DFT results

r²SCAN predicts that AuTl<sub>2</sub> intermetallic (I4/mcm, #140) has a bulk modulus B of 46 GPa. r²SCAN predicts that TiRh<sub>3</sub>In<sub>2</sub> intermetallic (P4/mmm, #123) has a formation energy per atom of -0.67 eV atom⁻¹. r²SCAN predicts that the lanthanum palladium boride La<sub>2</sub>Pd<sub>8</sub>B (Amm2, #38) has a width of the hyperbolic frequency range of 0.00 eV and an absorptive part ε<sub>2</sub> of the interband dielectric function averaged from 800 to 2500 nm of 33. r²SCAN gives LaMg6In6 (Immm) an imaginary part of the interband dielectric function at 0.5 eV of 129, an imaginary part of the interband dielectric function at 0.75 eV of 78, an imaginary part of the interband dielectric function at 1 eV of 52, an imaginary part of the interband dielectric function at 1.25 eV of 40, an imaginary part of the interband dielectric function at 1.5 eV of 41 and an imaginary part of the interband dielectric function at 2 eV of 27. r²SCAN predicts that stannite-type Ag<sub>2</sub>FeSnS<sub>4</sub> has an Ag 4d electron count per atom (filled states) of 9.8, an Ag 4d-band center vs. VBM (occupied states) of -3.64 eV, a Fe 3d electron count per atom (filled states) of 6.4, a Fe 3d-band center vs. VBM (occupied states) of -3.13 eV, a Sn 5s electron count per atom (filled states) of 1.2 and a Sn 5s-band center vs. VBM (occupied states) of -9.02 eV. r²SCAN gives the copper gold silicide CuAu<sub>5</sub>Si (P4/mmm, #123) an imaginary part of the interband dielectric function at 3 eV of 8.2 and an imaginary part of the interband dielectric function at 5 eV of 4.7. r²SCAN+U predicts that KNiH<sub>9</sub>C<sub>2</sub>O<sub>10</sub> (P-1, #2) has a volume magnetization μ<sub>0M</sub> of 0.11 T. r²SCAN predicts that Nb2Mo8Ga (C2/m) has a ρλ along the worst axis of 18.9 ×10⁻¹⁶ Ω m². r²SCAN gives Sr<sub>8</sub>Pt<sub>2</sub>In intermetallic (C2/m, #12) a CIELAB lightness L* of 77, a redness (a*) of 0.00, a CIE 1976 b* coordinate of 9 and a chroma in the CIE L*a*b* colour space of 9. r²SCAN predicts that Y<sub>4</sub>Mg<sub>3</sub>Cu intermetallic (P4/mmm, #123) has a CIELAB lightness L* of 77, a redness (a*) of 2, a CIE 1976 b* coordinate of 2 and a chroma in the CIE L*a*b* colour space of 3. r²SCAN gives Sc6GeS5 (C2/m) an elastic tensor component C<sub>44</sub> of 80.6 GPa, an elastic tensor component C<sub>55</sub> of 80.6 GPa, an elastic tensor component C<sub>66</sub> of 62.9 GPa, an elastic tensor component C<sub>15</sub> of -25.1 GPa, an elastic tensor component C<sub>25</sub> of 25.1 GPa and an elastic tensor component C<sub>35</sub> of 0.3 GPa. r²SCAN predicts that BaCa(OH)<sub>2</sub>Cl<sub>2</sub> (P3m1, #156) has a distance to the convex hull of 74 meV atom⁻¹, an atomisation energy per atom of 4.43 eV atom⁻¹ and a density of 3.12 g/cc. r²SCAN+U predicts that KMo(SO<sub>4</sub>)<sub>2</sub> (P-3, #147) has a K 3p electron count per atom (filled states) of 6.0, a K 3p-band center vs. VBM (occupied states) of -11.96 eV, a Mo 4d electron count per atom (filled states) of 4.0, a Mo 4d-band center vs. VBM (occupied states) of -2.69 eV, a S 3p electron count per atom (filled states) of 1.2 and a S 3p-band center vs. VBM (occupied states) of -7.31 eV. r²SCAN+rVV10 gives Co(NH3)3(CN)3 (R-3) a mean net atomic charge of Co from Bader analysis of 1.16 e, a mean net atomic charge of C from Bader analysis of 0.87 e, a mean net atomic charge of N from Bader analysis of -1.30 e and a mean net atomic charge of H from Bader analysis of 0.45 e. r²SCAN predicts that La<sub>5</sub>Ga<sub>2</sub>Sn<sub>5</sub> intermetallic (C2/m, #12) has an imaginary part of the interband dielectric function at 0.5 eV of 38, an imaginary part of the interband dielectric function at 0.75 eV of 31, an imaginary part of the interband dielectric function at 1 eV of 28, an imaginary part of the interband dielectric function at 1.25 eV of 31, an imaginary part of the interband dielectric function at 1.5 eV of 25 and an imaginary part of the interband dielectric function at 2 eV of 18. r²SCAN shifted to the HSE06 gap gives the silver zinc fluoride Ag<sub>2</sub>Zn<sub>3</sub>F<sub>8</sub> (C2/m, #12) a n(0) of 1.56, a high-frequency relative permittivity of 2.45, a refractive index at a wavelength of 589 nm of 1.58, a double refraction at long wavelengths of 0.028, an optical anisotropy Δn (589 nm) of 0.030 and an Abbe number (ν<sub>d</sub>) of 50. HSE gives C8H4F6N4Zn (P64) a calculated direct gap E<sub>g</sub>^dir of 5.78 eV and a calculated E<sub>g</sub> (with SOC) of 5.70 eV. r²SCAN+rVV10 predicts that Ba<sub>2</sub>SbAs<sub>2</sub> (P4/mbm, #127) has an ε′(633 nm) of 4.2 and an imaginary relative permittivity (2nk) at 633 nm of 11. r²SCAN predicts that PtAg<sub>4</sub> intermetallic (R-3m, #166) has a CIELAB lightness L* of 87, a redness (a*) of 3, a CIE 1976 b* coordinate of 9 and a chroma in the CIE L*a*b* colour space of 10. r²SCAN predicts that Au<sub>2</sub>AsP<sub>2</sub> (C2/m, #12) has an arsenic electric field gradient (V<sub>zz</sub>) of -11.1 ×10²¹ V/m², a (V<sub>xx</sub> − V<sub>yy</sub>)/V<sub>zz</sub> at the As site of 0.15, an absolute value of eQV_zz/h at the arsenic nucleus of 83.2 MHz, a maximum arsenic nuclear quadrupole resonance (NQR) frequency of 41.8 MHz, a phosphorus electric field gradient (V<sub>zz</sub>) of -7.13 ×10²¹ V/m² and a (V<sub>xx</sub> − V<sub>yy</sub>)/V<sub>zz</sub> at the P site of 0.70. r²SCAN predicts that YNi3P2 (C2/m) has an Y 4d projected DOS at the Fermi level (states/eV per Y atom) of 0.51, a Ni 3d projected DOS at the Fermi level (states/eV per Ni atom) of 0.85 and a P 3p projected DOS at the Fermi level (states/eV per P atom) of 0.34. r²SCAN gives NbMo3B4 (Amm2) (remark: metallic, and in good metals electrons carry most of the heat) a Pugh's ratio B/G of 1.52, a longitudinal sound velocity of 8.35 km/s, a transverse speed of sound of 4.94 km/s, an average sound velocity of 5.48 km/s, a Debye characteristic temperature of 743 K and a minimum phonon thermal conductivity of 2.1 W m⁻¹ K⁻¹. r²SCAN predicts that CeRh intermetallic (Cmcm, #63) has an absorptive part ε<sub>2</sub> of the interband dielectric function averaged from 800 to 2500 nm of 35. r²SCAN gives ErPS<sub>4</sub> (I4<sub>1</sub>/acd, #142) a valence-band separation E<sub>v1</sub> − E<sub>v2</sub> of 0.00 eV. r²SCAN gives KSn(SO<sub>4</sub>)F (P-1, #2) an elastic tensor component C<sub>11</sub> of 23.7 GPa, an elastic tensor component C<sub>12</sub> of 16.8 GPa, an elastic tensor component C<sub>13</sub> of 11.9 GPa, an elastic tensor component C<sub>22</sub> of 60.1 GPa, an elastic tensor component C<sub>23</sub> of 10.0 GPa and an elastic tensor component C<sub>33</sub> of 36.0 GPa. r²SCAN predicts that Zn<sub>2</sub>In<sub>3</sub>Ga<sub>4</sub> intermetallic (C2/m, #12) has a ρλ along the worst axis of 12.1 ×10⁻¹⁶ Ω m². r²SCAN gives Rb3NiH5 (P4/mbm) a m<sub>h</sub>* (ab plane) of 25 m_0 and a hole mass parallel to the c-axis of 15 m_0. r²SCAN gives Y2Ni4InSn3 (P-4m2) an imaginary part of the interband dielectric function at 0.5 eV of 56, an imaginary part of the interband dielectric function at 0.75 eV of 28, an imaginary part of the interband dielectric function at 1 eV of 18, an imaginary part of the interband dielectric function at 1.25 eV of 14, an imaginary part of the interband dielectric function at 1.5 eV of 13 and an imaginary part of the interband dielectric function at 2 eV of 10. r²SCAN gives the silver gold tantalum sulfide AgAuTa<sub>2</sub>S<sub>4</sub> (P-3m1, #164) a bulk modulus B of 111 GPa. r²SCAN gives PtCu<sub>3</sub> intermetallic (I4/mmm, #139) a bulk modulus B of 189 GPa. r²SCAN predicts that Sr2Si (P63/mmc) has an imaginary part of the interband dielectric function at 0.5 eV of 2.4, an imaginary part of the interband dielectric function at 0.75 eV of 2.6, an imaginary part of the interband dielectric function at 1 eV of 7.2, an imaginary part of the interband dielectric function at 1.25 eV of 11, an imaginary part of the interband dielectric function at 1.5 eV of 13 and an imaginary part of the interband dielectric function at 2 eV of 18. r²SCAN gives the francium rhodium hydride FrRhH<sub>4</sub> (C2/c, #15) a conduction-band effective mass of 0.57 m_0.